* a-InGaZnO (In:Ga:Zn = 1:3:2), Zn atom (neighbours O at 2.03 and 2.11 Å; H at 1.58 Å; nearest metal Zn at 2.48 Å; 1.58 Å from the defect) at an O vacancy with one H 2.6 Å away (charge -1; as H on metal; the missing O was bonded to 1 Ga and 3 Zn; the metals nearest to the vacant site are Ga at 1.5 Å, Zn at 1.7 Å, Zn at 1.8 Å, Zn at 3.0 Å and Ga at 3.3 Å): r2SCAN (remark: not checked against measurements; a learned potential made the glass; metals trap two of the electrons, and in HSE06 such forms are almost never as stable as charge +1; without the cell's charged background, about 0.2 eV higher per unit of positive charge; with the core hole its sign may differ) initial-state zinc 1s core-electron binding energy minus its mean value in the film without defects 1.22 eV, initial-state contribution to the Zn 1s binding energy shift, referenced to the same atom with no defect present 0.56 eV
* a-In-Zn-O (cation ratio In:Zn = 1:1), Zn atom (bonded to 4 O; 2.48 Å from the defect) at interstitial H (charge -1; as a hydroxyl; nearest metals Zn at 2.5 Å, Zn at 2.6 Å, Zn at 2.7 Å, In at 2.9 Å and Zn at 3.2 Å): r2SCAN (remark: not checked against measurements; a learned potential made the glass; it may ionize in a larger cell; metals trap two of the electrons, and in HSE06 such forms are almost never as stable as charge +1; without the cell's charged background, about 0.2 eV higher per unit of positive charge; with the core hole its sign may differ) initial-state zinc 1s core-electron binding energy minus its mean value in the film without defects 0.29 eV, initial-state contribution to the Zn 1s binding energy shift, referenced to the same atom with no defect present 0.06 eV
* amorphous Ga-Zn oxide (Ga:Zn = 1:5), Zn atom (bonded to 4 O; 3.16 Å from the defect) at interstitial H (charge -1; as H on metal; nearest metals Zn at 1.6 Å, Zn at 1.6 Å, Zn at 2.8 Å, Zn at 2.9 Å and Zn at 3.2 Å): r2SCAN (remark: not checked against measurements; a learned potential made the glass; usually not the lowest form at this charge; includes a lasting rearrangement of the glass; without the cell's charged background, about 0.2 eV higher per unit of positive charge; with the core hole its sign may differ) initial-state zinc 1s core-electron binding energy minus its mean value in the film without defects -0.18 eV, initial-state contribution to the Zn 1s binding energy shift, referenced to the same atom with no defect present 0.02 eV
* amorphous In-Zn oxide (In:Zn = 1:2), Zn atom (bonded to 4 O; 3.61 Å from the defect) at an O vacancy holding two H (charge +2; as one H on metal and a hydroxyl; the missing O was bonded to 1 In and 3 Zn; nearest metals Zn at 1.9 Å, Zn at 2.0 Å, In at 2.2 Å, Zn at 2.2 Å and Zn at 2.8 Å): r2SCAN (remark: not checked against measurements; a learned potential made the glass; without the cell's charged background, about 0.2 eV higher per unit of positive charge; with the core hole its sign may differ) initial-state zinc 1s core-electron binding energy minus its mean value in the film without defects 0.52 eV, initial-state contribution to the Zn 1s binding energy shift, referenced to the same atom with no defect present -0.03 eV